Tl2CdI2Cl2 (I4/mmm)
functional: r²SCAN+rVV10
Tl 6s orbital occupancy per atom: 2.0
barycentre of the filled part of the Tl 6s band referenced to the valence band edge Ev: -3.50 eV
Tl 6p orbital occupancy per atom: 0.8
Cd 4d orbital occupancy per atom: 10
barycentre of the filled part of the Cd 4d band referenced to the valence band edge Ev: -7.53 eV
I 5p orbital occupancy per atom: 5.4

CrAu14Sb (Amm2, #38)
functional: r²SCAN
Cr 3d partial density of states at the Fermi level per eV per Cr atom: 0.44
Au 5d partial density of states at the Fermi level per eV per Au atom: 0.083
Sb 5s partial density of states at the Fermi level per eV per Sb atom: 0.062
Sb 5p partial density of states at the Fermi level per eV per Sb atom: 0.39

CoTiF6 (C2/m, #12)
functional: r²SCAN+U
average electron effective mass: 14.00 m0

Fr2PdH6 (Fm-3m, #225)
functional: r²SCAN
VB1–VB2 splitting: 0.00 eV

Ba4AlNbO8 (P21/c, #14)
functional: r²SCAN
elastic stiffness constant C46: 2.4 GPa

alpha-AlO(OH)
functional: r²SCAN
m*_DOS (electrons): 0.41 m0
effective conduction band density of states (300 K): 6.6e+18 cm^-3
E_CB2 − E_CB1: 2.03 eV
hole eff. mass: 2.7 m0
effective hole mass for density of states calculations: 3.4 m0
effective density of states at the valence band edge at 300 K: 1.6e+20 cm^-3

C12H6Cl4 (C2/c)
functional: r²SCAN+rVV10
hull distance: 207 meV per atom
E_coh: 5.13 eV atom⁻¹
ρ: 1.74 g/cm³

Sr2In7Ga (P-4m2)
functional: r²SCAN
enthalpy of formation: -0.40 eV atom⁻¹

In2AlCrO6 (R3, #146)
functional: r²SCAN+U
effective mass of holes in the a–b plane: 3.5 m0
mh* along c: 3.4 m0

C12H14Cl2O4 (C2/c, #15)
functional: r²SCAN+rVV10
principal EFG component Vzz at the Cl site: 36.8 ×10²¹ V/m²
chlorine electric field gradient (EFG) asymmetry parameter: 0.19
Cl quadrupolar coupling constant CQ (absolute value): 72.7 MHz
frequency of the uppermost Cl NQR line: 36.6 MHz

Zr12TaIn3 (P4/mmm, #123)
functional: r²SCAN
Zr 4d partial density of states at the Fermi level per eV per Zr atom: 0.92
Ta 5d partial density of states at the Fermi level per eV per Ta atom: 1.05
In 5s partial density of states at the Fermi level per eV per In atom: 0.025
In 5p partial density of states at the Fermi level per eV per In atom: 0.27

C9H16N2O7S (P21, #4)
functional: HSE06
calculated Eg^dir: 5.09 eV
bandgap calculated with spin–orbit coupling (SOC): 4.92 eV